Simulation summary

compound, space group, system, method, remark, result, experiment
GaAl4As4Sb, "C2, monoclinic", -, mBJ, -, electron effective mass 0.22 mₑ, -
(100)-oriented Ta5Au surface, "Cmmm, orthorhombic", 5.1 Å thick layer, HSE, -, work function 3.94 eV, -
Ca4Rh4SnSi2GeN4, Pm, -, PET-OMAD-S (machine-learned potential), -, volume 16.3 Å³ per atom, -
SnGe7, "Pm, monoclinic", "phosphorus substituting for germanium (site 14 of 14), P doping level: 3.57%", HSE, -, N(E) within ~0.4 eV of E_F 0.119 states/eV per atom, -
(111)-oriented beta-Mg2Si surface, -, 11.0 Å thick layer, r²SCAN+rVV10, -, ionization energy 3.43 eV, -
(100)-oriented TiCoAl surface, "I4mm, tetragonal", 5.6 Å thick layer, GGA-PBEsol, -, net magnetic moment μ 0.19 Bohr magnetons per atom, -
PdS, P42/mmc, "(101) surface, 9.1 Å film", HSE, -, calculated minimum direct energy gap 1.431 eV, bulk PdS (P42/m): band gap 1.6 eV
V2CS2, "P-3m1, trigonal", -, rVV10, -, N(E) within ~0.2 eV of E_F 0.346 states/eV per atom; arithmetic mean of the Voigt and Reuss shear moduli 48.29 GPa; VRH Young's modulus 119.6 GPa; elastic stiffness constant C11 271.1 GPa; elastic stiffness constant C12 56.51 GPa; elastic stiffness constant C13 23.21 GPa, -
BaSrGeO4, "P2_1/m, monoclinic", "neutral missing oxygen atom (site 3 of 3), 28-atom cell, chemical potentials of the pure elements", HSE, -, E_form 4.15 eV, -
Au4Cu3, "I4/mmm, tetragonal", -, PET-OMat-S (machine-learned potential), -, B_0 135 GPa, -
NbRhPt3, -, "(001) film, thickness ≈ 8 Å, indexed as {110} in the underlying tetragonal cell", HSE, -, calculated band-gap energy 0.00 eV, -
Ag2MnCl5, "P1, triclinic", -, GGA-PBEsol, -, cell length a 6.062 angstrom; b lattice parameter 6.397 angstrom; lattice parameter c 6.406 angstrom, -
Ti2NbMo3N6, "R3, rhombohedral", "carbon substituting for nitrogen (site 1 of 2), 1-in-24 replacement", r²SCAN+SOC, doubtful: it includes the strain energy of another functional's geometry, substitutional energy 1.39 eV, -
SrAu4As2, "P4_2/mnm, tetragonal", "neutral missing arsenic atom, calculated in a cell of 28 atoms", GAM, -, N(E) within ~0.4 eV of E_F 0.296 states/eV per atom, -
Pt2Ag5, -, "(100) film, about 9 Å thick ({310} on the underlying cubic axes), with Hg for the outermost Ag", v2-sregTM, doubtful, N(E) within ~0.2 eV of E_F 0.425 states/eV per atom, -
(11-20)-oriented CdZn2Se3 surface, "P3m1, trigonal", 8.2 Å thick layer, PBE0@PBE, -, EA 3.47 eV, -